First-principles data

## 4H-SiC (P63mc), vanadium at the C position, 4H polytype, C k site, charge state +3, off-site V resembling an interstitial-vacancy pair, free-carrier scattering neglected, directionally averaged
HSE06 (partly with r²SCAN force constants) + T-matrix and Boltzmann transport results
remark: the same calculation in r2SCAN missed its lab check on dopants that give free carriers; the defect's scattering is probably a little low; rough, as it's largely extrapolated to long waves; from a small supercell, whose images affect the defect strongly
lattice part of the thermal conductivity at 300 K with 1 × 10²¹ defects per cm³: 60.2 W/mK